{"formula": "a free-standing (-101) film of 8 cation layers cut from monoclinic (P21/c) HfO2", "case": "with 5 H2O taken up on each face per 35 Å² cell", "xc": "one-shot HSE06 on r²SCAN+rVV10 orbitals and geometries", "remark": "this method missed its lab check; some molecules are loosely bound and turn easily; sensitive to the arrangement of H; the k-mesh can miss a band edge", "ionization energy from the bulk VBM at the surface with the higher vacuum level [eV]": 6.81, "ionisation potential from the bulk valence band maximum at the lower-vacuum-level face [eV]": 6.70}
{"formula": "a free-standing (110) film of 8 cation layers cut from polar orthorhombic (Pca21) ZrO2", "case": "polar axis c, with 1 × (3 O replaced by 2 N) on each face per 37 Å² cell", "xc": "one-shot HSE06 on r²SCAN+rVV10 orbitals and geometries", "remark": "this method missed its lab check; the k-mesh can miss a band edge", "ionisation potential from the bulk valence band maximum averaged over the two faces [eV]": 6.70}
{"formula": "freestanding (101)-oriented Hf0.5Zr0.5O2 thin film 8 cation layers thick, cut from the ferroelectric orthorhombic Pca2_1 phase", "case": "polar axis along c, alternating Hf and Zr planes, 1 OH⁻ adsorbed on the positive surface and 1 H⁺ on the negative surface per 37 Å² cell", "xc": "one-shot HSE06 on r²SCAN+rVV10 orbitals and geometries", "remark": "this method missed its lab check; sensitive to the arrangement of H; the k-mesh can miss a band edge", "ionization energy (IE) from the bulk VBM at the face with positive polarization charge [eV]": 7.03, "ionization energy from the bulk VBM at the negative polar surface [eV]": 6.88}
{"formula": "a free-standing (101) film of 6 cation layers cut from tetragonal (P42/nmc) Hf0.5Zr0.5O2", "case": "indexed on a 3.6 × 3.6 × 5.2 Å cell, Hf and Zr in alternate planes, bare, doped with 1 Ti for Hf per 45 Å² cell, dopants in the outermost cation layer", "xc": "r²SCAN+rVV10", "remark": "not checked against measurements; the doped film is only metastable; the k-mesh can miss a band edge", "dopant-side surface ionization potential [eV]": 6.92, "ionization potential on the side away from the dopants [eV]": 7.15, "E_vac − E_CBM at the surface near the dopants [eV]": 3.88, "electron affinity χ on the far side of the film [eV]": 4.11, "theoretical band gap (counting any surface states) [eV]": 3.0}
{"formula": "free-standing (110) film of 8 cation layers cut from zinc blende (F-43m) ZnO", "case": "indexed with a = 4.5 Å, b = 4.5 Å, c = 4.5 Å, no adsorbates", "xc": "r²SCAN+rVV10", "remark": "the same calculation in HSE06 missed its lab check; the k-mesh can miss a band edge", "ionisation potential from the bulk valence band maximum averaged over the two faces [eV]": 6.23}
{"formula": "freestanding HfO2 membrane with (101) faces and 6 cation layers, derived from the tetragonal P42/nmc polymorph", "case": "bare slab with 2 In replacing surface-layer Hf and 1 oxygen vacancy per 45 Å² in-plane cell, indices in the 3.6 × 3.6 × 5.2 Å basis", "xc": "one-shot HSE06 on r²SCAN+rVV10 orbitals and geometries", "remark": "not checked against measurements; includes the doped film's leaving its phase; the k-mesh can miss a band edge", "dopant-side surface ionization potential [eV]": 7.76, "ionization potential on the side away from the dopants [eV]": 5.71, "E_vac − E_CBM at the surface near the dopants [eV]": 3.79, "electron affinity χ on the far side of the film [eV]": 1.74, "theoretical band gap (counting any surface states) [eV]": 4.0}
{"formula": "substrate-free ZrO2 film 6 cation layers thick, cut parallel to the (-111) plane of the monoclinic P21/c crystal", "case": "bare, doped with 1 Ge for Zr per 44 Å² cell, dopants in the outermost cation layer", "xc": "one-shot HSE06 on r²SCAN+rVV10 orbitals and geometries", "remark": "not checked against measurements; the k-mesh can miss a band edge", "dopant-side surface ionization potential [eV]": 7.47, "ionization potential on the side away from the dopants [eV]": 7.61, "E_vac − E_CBM at the surface near the dopants [eV]": 2.39, "electron affinity χ on the far side of the film [eV]": 2.52, "theoretical band gap (counting any surface states) [eV]": 5.1}
{"formula": "free-standing α-PbO2-type (Pbcn) SnO2(100) slab with 6 cation layers", "case": "indexed with a = 4.7 Å, b = 5.7 Å, c = 5.2 Å, no adsorbates", "xc": "r²SCAN+rVV10", "remark": "not checked against measurements; the k-mesh can miss a band edge", "ionization energy averaged over both surfaces [eV]": 8.29, "mean of the top- and bottom-surface EAs [eV]": 6.61, "theoretical band gap (counting any surface states) [eV]": 1.7}
{"formula": "free-standing β-Ga2O3 (-201) slab (C2/m phase) with 6 cation layers", "case": "orientation referred to a 12.2 Å × 3.0 Å × 5.8 Å cell, 2×1 periodic cell, after adsorption of 4 H2O per 45 Å² on each face", "xc": "r²SCAN+rVV10", "remark": "the same calculation in HSE06 missed its lab check; some molecules are loosely bound and turn easily; sensitive to the arrangement of H; the k-mesh can miss a band edge", "ionisation potential from the bulk valence band maximum averaged over the two faces [eV]": 7.11}
{"formula": "unsupported (010) nanosheet of 10 cation layers taken from the θ polymorph of Al2O3 (C2/m)", "case": "indexed with a = 11.8 Å, b = 2.9 Å, c = 5.6 Å, no adsorbates", "xc": "one-shot HSE06 on r²SCAN+rVV10 orbitals and geometries", "remark": "not checked against measurements; the k-mesh can miss a band edge", "ionization energy averaged over both surfaces [eV]": 7.50, "mean of the top- and bottom-surface EAs [eV]": 2.97, "theoretical band gap (counting any surface states) [eV]": 4.5}
{"formula": "free-standing (100)-cut slab of Pbca TiO2 (brookite) containing 6 layers of metal atoms", "case": "reference cell for hkl: 9.2 × 5.4 × 5.1 Å, O → NH substitutions per face: 1 per 28 Å²", "xc": "HSE06 on r²SCAN+rVV10 geometries", "remark": "this method missed its lab check; sensitive to the arrangement of H; the k-mesh can miss a band edge", "ionisation potential from the bulk valence band maximum averaged over the two faces [eV]": 7.71}
{"formula": "a free-standing (11-20) film of 3 cation layers cut from wurtzite (P63mc) GaN", "case": "bare", "xc": "r²SCAN+rVV10", "remark": "not checked against measurements; the k-mesh can miss a band edge", "ionization energy averaged over both surfaces [eV]": 5.81, "mean of the top- and bottom-surface EAs [eV]": 4.24, "theoretical band gap (counting any surface states) [eV]": 1.6}
{"formula": "(0001)-cut slab of B4 (wurtzite, P63mc) AlN with 10 cationic layers and vacuum on both sides", "case": "2×2 surface unit cell (33 Å²) with 3 each of OH⁻ and H⁺ adsorbed on the positive and negative sides, respectively", "xc": "r²SCAN+rVV10", "remark": "the same calculation in HSE06 missed its lab check; sensitive to the arrangement of H; the k-mesh can miss a band edge", "ionization energy (IE) from the bulk VBM at the face with positive polarization charge [eV]": 6.44, "ionization energy from the bulk VBM at the negative polar surface [eV]": 3.69}
{"formula": "(110) slab in vacuum with 10 cation layers cleaved from bulk rock-salt MgO (space group Fm-3m)", "case": "2×2 cell of area 50 Å², 2 O on each side replaced one-for-one with NH", "xc": "one-shot HSE06 on r²SCAN+rVV10 orbitals and geometries", "remark": "not checked against measurements; sensitive to the arrangement of H; the k-mesh can miss a band edge", "ionization energy (IE) on the side with the higher vacuum energy [eV]": 4.81, "ionization energy of the surface with the lower vacuum level [eV]": 4.59, "electron affinity referenced to the higher of the slab's two vacuum levels [eV]": 2.28, "χ (surface with lower E_vac) [eV]": 2.07, "theoretical band gap (counting any surface states) [eV]": 2.5}
{"formula": "free-standing rutile (P42/mnm) GeO2(001) slab with 3 cation layers", "case": "both faces clean, not allowed to lower its symmetry", "xc": "r²SCAN+rVV10", "remark": "not checked against measurements; keeps its phase only while its symmetry is held; the k-mesh can miss a band edge", "ionization energy averaged over both surfaces [eV]": 7.20, "mean of the top- and bottom-surface EAs [eV]": 6.02, "theoretical band gap (counting any surface states) [eV]": 1.2}